Calculated properties

| Compound | Space group | System | Method | Remark | Result |
|---|---|---|---|---|---|
| Cs3K2AuAs2 | #166 | - | PBEsol | - | shear modulus (Hill average) 9.40 GPa; Young's modulus (Hill average) 24.13 GPa; elastic constant C11 33.71 GPa; elastic constant C12 13.23 GPa; elastic constant C13 6.73 GPa |
| Ti2TaSi4Ge2 | #5 | - | r²SCAN | - | computed band gap 0.00 eV |
| CaTiGeO5 | #15 | chlorine dopant on an oxygen site (Cl_O) (next to 1 Ge), 1-in-20 replacement | r²SCAN | - | computed widest gap near the Fermi level 2.991 eV; computed gap between filled and empty levels 0.085 eV |
| HgZn3S3Te | P3m1 | (11-20) surface, 4.0 Å film | r²SCAN | - | surface energy 0.22 J/m² |
| CaRhBi2 | P4/nmm | (100) surface, 6.8 Å film | PBEsol | - | surface energy 0.76 J/m² |
| TaSn2S3Se3 | #156 | - | HISS | - | density of states within about 0.4 eV of the Fermi level 0.194 states/eV per atom |
| Ti5O | C2/c | neutral O vacancy, 36-atom cell | SG4 | - | density of states within about 0.4 eV of the Fermi level 0.958 states/eV per atom |
| Ta2Nb4CN5 | P-6m2 | Sb substituting for N (site 1 of 3), 1 in 20 | SCAN+rVV10 | doubtful: it includes the strain energy of another functional's geometry | substitution energy 9.81 eV |